Calculated properties

| Compound | Space group | Case | Theory | Remark | Result |
|---|---|---|---|---|---|
| α-quartz SiO2 | P3221 | B on Si's site next to interstitial Li, charge -1, spin 1/2, about C1 symmetry, nucleus: Si with 4 O at 1.66 to 1.75 Å and 1 Li at 2.60 Å, with the most spin | PBEsol on HSE06 geometries | this charge is never the stable one | Voronoi spin population of the atom 0.368 electrons |
| Ru(0001) (clean) | - | band of the C-H stretch of CH3 bonded to N (the higher in wavenumber of 2 such; 2 modes per cell) at the reacting site before the step NMe2* → NMe* + CH3* (earlier: NMe2 is adsorbed alone), 1.0 nm² cell | rev-vdW-DF2 | - | mean bond length ⟨r⟩ of the stretching bonds 1.108 angstrom |
| breakdown of Al(CH3)Cl2 already adsorbed on rhodium (100) into AlCl2* and CH3* | - | - | optB88-vdW//rev-vdW-DF2 | the same calculation in rev-vdW-DF2 missed its lab check; the saddle is mainly another motion than the bond's breaking | activation energy (E_a) relative to the adsorbed reactant state 0.10 eV; transition-state energy relative to the gas-phase reactant -2.23 eV |
| the aqueous cleavage of the Ge-O bond of GeH(SiH3)2-OH (a cluster model of SiGe) by OH⁻ | - | 3 further explicit waters, etchant at 1 mol/L, associative path | ωB97M-V/SMD//B3LYP-D4 | this method missed its lab check | electronic energy of the pre-reaction complex with respect to the separated reactants -48.3 kJ mol⁻¹; electronic energy ΔE of transition state 1 (hydrogen transfer and Ge–O bond formation) referenced to the free reactants -23.8 kJ mol⁻¹; electronic energy ΔE of the addition intermediate referenced to the free reactants -41.0 kJ mol⁻¹; electronic energy of TS2 (Ge-O bond cleavage and H transfer) relative to the separated reactants -23.4 kJ mol⁻¹; electronic energy ΔE of the product complex referenced to the free reactants -49.2 kJ mol⁻¹ |